Q: What does PBEsol give for Cd2Mg2S2SeTe (Cmm2)?
A: The calculated bandgap energy is 1.21 eV.